Computed values

With HSE12s, we obtain for GaAl3N3As in P3m1 (-2.4% biaxial strain in the (0001) plane) a lowest zone-center optical phonon frequency (negative if imaginary) of 55.37 cm^-1. Calculations on half-Heusler TiIrAs in F-43m (at 4 GPa) with LDA yield a lowest zone-center optical phonon frequency (negative if imaginary) of 219.1 cm^-1. With GGA-PBEsol, we obtain for InCu in P63/mmc (at 20 GPa) a lowest zone-center optical phonon frequency (negative if imaginary) of 145.9 cm^-1. Calculations on Ta2Cu in I4/mmm (on the lattice of Ta2Pt) with PET-OMat-S (machine-learned potential) yield a lowest zone-center optical phonon frequency (negative if imaginary) of 81.46 cm^-1. With GGA-PBEsol, we obtain for Mg2Hg2ZnS5 in R3m (-0.75% biaxial strain in the (11-20) plane) a lowest zone-center optical phonon frequency (negative if imaginary) of 20.70 cm^-1. Calculations on Co2RhNi3Mg6 in Immm with SevenNet-l3i5 (machine-learned potential) yield a lowest zone-center optical phonon frequency (negative if imaginary) of 77.39 cm^-1. With GGA-PBEsol, we obtain for HfTaZnGa in I-4m2 a lowest zone-center optical phonon frequency (negative if imaginary) of 107.2 cm^-1. With rVV10, we obtain for Li2HfCl6 in P-31m a lowest zone-center optical phonon frequency (negative if imaginary) of 81.18 cm^-1. Calculations on Li2BaSnO4 in I-42m with HSE yield a lowest zone-center optical phonon frequency (negative if imaginary) of 131.5 cm^-1. Calculations on VMnCd in I4mm with MACE-MPA-0 (machine-learned potential) yield a lowest zone-center optical phonon frequency (negative if imaginary) of 114.5 cm^-1. Calculations on Ca2MgY in P4mm with PET-OMAD-S (machine-learned potential) yield a lowest zone-center optical phonon frequency (negative if imaginary) of 98.72 cm^-1. With r²SCAN, we obtain for CdZnSn2Sb4 in I-4 (at 4.5 GPa) a lowest zone-center optical phonon frequency (negative if imaginary) of 28.94 cm^-1. With PET-MAD-S 1.6 (machine-learned potential), we obtain for AgCuIn in I4mm (-4.5% biaxial strain in the (100) plane) a lowest zone-center optical phonon frequency (negative if imaginary) of 104.6 cm^-1. With r²SCAN, we obtain for Nb3B4 in Immm a lowest zone-center optical phonon frequency (negative if imaginary) of 197.1 cm^-1. Calculations on NbOCl2Br in C2/m (at 4 GPa) with r²SCAN+D3(BJ) yield a lowest zone-center optical phonon frequency (negative if imaginary) of -69.42 cm^-1. With GGA-PBEsol, we obtain for B2AsSb in R3m (-3% uniaxial strain along [1-100]) a lowest zone-center optical phonon frequency (negative if imaginary) of 107.9 cm^-1, a lattice thermal conductivity at 300 K, averaged over x, y and z of 296.1 W/(m K), a κL perpendicular to c at 300 K of 347.0 W/(m K), a phonon thermal conductivity along the c-axis at 300 K of 194.2 W/(m K) and a mean κ_lat of the monoisotopic crystal at T = 300 K of 365.8 W/(m K). Calculations on In4Al3P6Sb in Cm (+1.5% shear strain between [001] and [010]) with GGA-PBEsol yield a lowest zone-center optical phonon frequency (negative if imaginary) of 50.58 cm^-1. Calculations on TiRu2RhAl2 in Cmmm (-1.2% uniaxial strain along [010]) with GGA-PBEsol yield a lowest zone-center optical phonon frequency (negative if imaginary) of 138.3 cm^-1. With LDA, we obtain for AlB2-type ScZn2 (-3% biaxial strain in the (0001) plane) a lowest zone-center optical phonon frequency (negative if imaginary) of 109.3 cm^-1. Experimentally, TiO2 (anatase, I41/amd) has a refractive index of 2.55 (in air). Experimentally, TiO2 (rutile, P42/mnm) has an electronic permittivity of 7.37 (weighted mean over directions). Calculations on baddeleyite-type TiO2 in P21/c with r²SCAN+D3(BJ) yield a lowest zone-center optical phonon frequency (negative if imaginary) of 132.0 cm^-1, an orientationally averaged electronic relative permittivity εr,∞ of 6.927 and a long-wavelength index of refraction (isotropic average) of 2.632. Calculations on AuSn2 in Pnnm (+1.5% biaxial strain in the (010) plane) with HSE yield a lowest zone-center optical phonon frequency (negative if imaginary) of 43.14 cm^-1. Calculations on Co3Ni2 in C2/m with PET-OMat-S (machine-learned potential) yield a lowest zone-center optical phonon frequency (negative if imaginary) of 191.9 cm^-1. Calculations on W2VB4 in Immm with HSE yield a lowest zone-center optical phonon frequency (negative if imaginary) of 141.8 cm^-1. With GGA-PBEsol, we obtain for KInCl2 in R-3m a lowest zone-center optical phonon frequency (negative if imaginary) of -62.55 cm^-1. Calculations on Ga3Al2As4Sb in R3m (on the lattice of Ga3Al2P4Sb) with PET-OMAD-S (machine-learned potential) yield a lowest zone-center optical phonon frequency (negative if imaginary) of 32.05 cm^-1. With PET-OMAD-S (machine-learned potential), we obtain for omega-Nb in P6/mmm a lowest zone-center optical phonon frequency (negative if imaginary) of -181.8 cm^-1. Calculations on 1T-ZrTe2 in P-3m1 (+1.5% uniaxial strain along [1-100]) with HSE06+D3(BJ) yield a lowest zone-center optical phonon frequency (negative if imaginary) of 108.8 cm^-1. Calculations on AlB2-type ScB2 in P6/mmm (-1.6% biaxial strain in the (0001) plane) with LDA yield a lowest zone-center optical phonon frequency (negative if imaginary) of 439.1 cm^-1. With HSE, we obtain for Rb2PbCd2Se4 in C2/m a lowest zone-center optical phonon frequency (negative if imaginary) of 31.34 cm^-1. Calculations on Cd2Zn in C2/m with HSE yield a lowest zone-center optical phonon frequency (negative if imaginary) of 41.32 cm^-1. With GGA-PBEsol, we obtain for Pb6S5Se in C2/m a lowest zone-center optical phonon frequency (negative if imaginary) of 45.55 cm^-1, a lattice thermal conductivity at 300 K, averaged over x, y and z of 1.524 W/(m K) and a mean κ_lat of the monoisotopic crystal at T = 300 K of 1.525 W/(m K). Calculations on LuScB2O6 in R-3 (+1% uniaxial strain along [0001]) with CAM-B3LYP yield a lowest zone-center optical phonon frequency (negative if imaginary) of 141.8 cm^-1.